DFT results

crystal & space group & system & theory & remark & result \\
\hline
ZrNbSn & I4/mmm, tetragonal & - & PBEsol & without LO-TO splitting & highest-frequency Γ mode without LO–TO splitting 243 cm^-1 \\
BaCaMn$_{2}$O$_{5}$ & P4/mmm, tetragonal & - & BEEF-vdW & not the ground state & electronic DOS in a window of about ±0.4 eV centered on the Fermi energy 0.206 states/eV per atom; DOS spin polarization near E$_{F}$ 75.34 %; max. atomic spin moment m$_{s}$ 3.579 μB \\
Y$_{2}$CuAl$_{3}$ & P6$_{3}$/mmc, hexagonal & - & SevenNet-l3i5 (machine-learned potential) & without LO-TO splitting & highest-frequency Γ mode without LO–TO splitting 306 cm^-1 \\
Rh$_{2}$Sn$_{3}$ & P6$_{3}$/mmc, hexagonal & - & HSE06 & - & calculated VBM–CBM gap 0.00 eV \\
Rb2AcLaS4 & P2/m & Cl substituting for S (next to 2 Ac, 1 La and 3 Rb), 1 in 16 & r2SCAN & - & a-axis lattice constant 7.591 angstrom; b 4.375 angstrom; lattice parameter c 8.075 angstrom; average of the 6 shortest interatomic distances from the doping site 3.266 angstrom; per-atom volume change ΔV/V$_{0}$ -0.498 % \\
Au$_{3}$In$_{2}$Bi$_{2}$ & C2/m, monoclinic & - & PBEsol & - & volume 24.3 Å³ per atom \\
V$_{3}$Ag$_{2}$ & I4/mmm, tetragonal & iron substitutional on vanadium (Fe$_{\mathrm{V}}$) (8-fold site), 1 in 15 & HSE06 & doubtful: it includes the strain energy of another functional's geometry & substitution energy E$_{sub}$ 1.70 eV \\
In2S3 & R-3c & Re substituting for In, 1 in 12 & HSE06 & - & calculated highest occupied to lowest unoccupied eigenvalue gap 0.213 eV \\
Pd$_{12}$CuIn$_{3}$ & P4/mmm, tetragonal & cadmium substitutional on palladium (CdPd) (site 1 of 5), 1 in 24 & r2SCAN & - & a-axis lattice constant 4.033 angstrom; average of the 12 shortest interatomic distances from the doping site 2.763 angstrom; per-atom volume change ΔV/V$_{0}$ 0.838 % \\
Mg$_{2}$ZnCd$_{2}$O$_{5}$ & Cm, monoclinic & - & r2SCAN & - & m$_{e}$* 0.24 m_0 \\
Sn$_{2}$Si$_{5}$Ge$_{7}$ & I$\bar{4}$m2, tetragonal & - & PBEsol & - & calculated highest occupied to lowest unoccupied eigenvalue gap 0.036 eV \\
Ti$_{3}$GaC & Pm$\bar{3}$m, cubic & neutral native gallium interstitial (Ga$_{\mathrm{i}}$), 40-atom cell, from the pure elements & r2SCAN & - & E$_{f}$ 4.01 eV \\
Ta$_{3}$CN$_{2}$ & P$\bar{6}$m2, hexagonal & oxygen substitutional on nitrogen (ON) (site 1 of 2), 1 in 16 & HSE06 & doubtful: it includes the strain energy of another functional's geometry & substitution energy E$_{sub}$ -1.60 eV \\
Zr$_{2}$RhAu$_{6}$(001) slab & C2/m, monoclinic & 6.2 Å film & r2SCAN & - & surface formation energy 1.57 J/m² \\
HfTi2C2 & R-3m & (11-20) surface, 6.3 Å film & SOGGA & - & electronic DOS in a window of about ±0.2 eV centered on the Fermi energy 0.881 states/eV per atom \\
BaScAs & P4/nmm & (101) surface, 7.9 Å film & optB88-vdW & - & electronic DOS in a window of about ±0.2 eV centered on the Fermi energy 1.173 states/eV per atom \\